monoclinic BaLa2O6Ti (C2/m, No. 12) by PBEsol -> ΔHf -3.16 eV per atom
trigonal Al2BGa3N6 (P3m1, No. 156) by HSE06 -> ΔHf -0.78 eV per atom
rhombohedral ordered PbGe0.5Si3.5 (R3m, No. 160) by AM05 (remark: doubtful: it includes the strain energy of another functional's geometry) -> ΔHf 0.28 eV per atom
LiCaZrAu (F-43m) by r2SCAN -> ΔHf -0.18 eV per atom
ScInS2 (P63/mmc) by PBEsol -> ΔHf -1.36 eV per atom
rhombohedral BN4PSi (R3, No. 146) by RPA@r2SCAN -> ΔHf -0.83 eV per atom
orthorhombic B3NP2 (Cmcm, No. 63) by vdW-DF3-opt1 -> ΔHf -0.33 eV per atom
monoclinic C2SiTi (Cm, No. 8) by r2SCAN -> ΔHf -0.23 eV per atom
tetragonal B2LaN2Pt2Y (P4mm, No. 99) by r2SCAN -> ΔHf -1.25 eV per atom
rhombohedral GaSTi2 (R3m, No. 160) by SevenNet-l3i5 (machine-learned potential) -> ΔHf -0.92 eV per atom
orthorhombic Cu2O6SiSn (Pmm2, No. 25) by rVV10 (remark: not the ground state) -> ΔHf -1.49 eV per atom
cubic Rh3Ru (Pm-3m, No. 221) by LDA -> ΔHf 0.04 eV per atom